Computed values

compound & symmetry & case & theory & remark & result \\
\hline
HfTiS2Se2 & Pm & sheet, 1 layer & rVV10 & - & electron affinity 5.50 eV \\
orthorhombic Mg$_{4}$La$_{2}$PtAg & Amm2 & neutral Ag vacancy, 32-atom cell, μ$_{i}$ = μ$_{i}$(pure element) & DFT-r2SCAN & - & ΔE$_{f}$ 1.10 eV \\
tetragonal Cs$_{2}$PoCl$_{2}$Br$_{4}$ & I4/mmm & Bi at the Po position, sublattice concentration 1/4 & DFT-PBEsol & doubtful: the moment doesn't fit the electron count, so bands are partly filled on this k-mesh & net spin magnetization integrated over the cell 0.508 μ_B; maximum atom-resolved spin moment 0.062 μ_B \\
perovskite LaNiO$_{3}$ & R$\bar{3}$c & vanadium at the Ni position, 12.5% V-doped & DFT-r2SCAN & doubtful & N(E) within ~0.4 eV of E$_{F}$ 0.108 states/eV per atom \\
monoclinic Al$_{2}$TaNbO$_{8}$ & C2 & neutral O vacancy (site 2 of 4), 24-atom simulation cell & DFT-r2SCAN & - & average outward displacement of the defect's nearest neighbors -0.061 Å; displacement d$_{max}$ of the most displaced host atom 0.334 Å \\
La3NPBi & P21/m & neutral La vacancy (5-fold site), 24-atom cell, from the pure elements & DFT-PBEsol & - & ΔE$_{f}$ 4.84 eV \\
rhombohedral Y$_{8}$As$_{3}$PS$_{4}$ & R$\bar{3}$m & neutral antisite As on the S sublattice (site 1 of 2), 32-atom simulation cell & DFT-r2SCAN & - & N(E) within ~0.4 eV of E$_{F}$ 0.293 states/eV per atom \\
trigonal SrY$_{2}$S$_{3}$ & P$\bar{3}$m1 & P at the S position (next to 6 Y), sublattice concentration 1/12 & DFT-HSE06 & - & N(E) within ~0.4 eV of E$_{F}$ 0.232 states/eV per atom \\